1. As3 La2 Ni4 Sb1 (space group P-4m2), Si atom occupying a Sb lattice site (SiSb), 1/4 substitution: r2SCAN substitutional energy -0.6 eV
2. C1 Ge2 Mo2 Y2 (space group C2/m): r2SCAN E_form -0.7 eV atom⁻¹
3. Ta4 Ti1 W5 (space group P4/mmm), (110)-oriented surface, 9.0-Å-thick slab: HSE06 work function 5.0 eV
4. Ru1 Si1 Zn2 (space group P63/mmc), (10-10)-oriented surface, 10.3-Å-thick slab: r2SCAN+SOC (remark: doubtful) mean density of states in a window of roughly ±0.2 eV centred on E_F 0.410 states/eV per atom
5. TiPt2Ga (space group P63/mmc), (10-10) surface, 10.9 Å film: r2SCAN work function 4.3 eV
6. Ag1 Hf1 Zn1 (space group P-62m), neutral Ag antisite on the Hf site (AgHf), cell size N_atoms = 27: HSEsol mean density of states in a window of roughly ±0.4 eV centred on E_F 0.493 states/eV per atom
7. Bi1 La3 O7 (space group Cmcm), Ba atom occupying a La lattice site (BaLa) (7-fold site), 1/12 substitution: PBEsol (remark: doubtful) net spin magnetic moment per cell 0.488 Bohr magnetons, maximum local spin moment 0.282 Bohr magnetons
8. Bi1 La1 Ni1 (space group P63/mmc), In atom occupying a Bi lattice site (InBi), 1/12 substitution: r2SCAN cell parameter a 4.520 Å, lattice parameter c 16.96 Å, average nearest-neighbor distance at the 3-coordinate dopant site 2.554 Å, lattice volume change on a per-atom basis -0.217 %
9. Li4Ba2AsP3 (space group Amm2): PET-OMAD-S (machine-learned potential) V/N 20 Å^3/atom
10. MoN (molybdenum mononitride) (space group P63/mmc), La atom occupying a Mo lattice site (LaMo) (site 1 of 2), 1/16 substitution: PET-OMat-S (machine-learned potential) substitutional energy 0.9 eV
11. B8 Cr3 Mn2 W1 (space group C2): BEEF-vdW (remark: doubtful: it includes the strain energy of another functional's geometry) enthalpy of mixing ΔH_mix from the Immm end members MnCr2B4 and MnW2B4 7.310 meV per atom
12. Ti4NbCN4 (space group I4/mmm), (110) surface, 8.5 Å film: HISS work function 2.8 eV
13. Li1 Na1 O2 Zn1 (space group P3m1): r2SCAN V/N 11 Å^3/atom
14. Ga2SnBi2 (space group I4/mmm), Pb substituting for Sn, 1 in 5: HSE06 substitutional energy -0.1 eV
15. As1 In4 K4 P3 (space group P1): HSE06 theoretical bandgap 1.1 eV
16. Cs2 Pd3 S4 (space group Fmmm), (110)-oriented surface, 5.4-Å-thick slab: PBEsol ionization energy 3.4 eV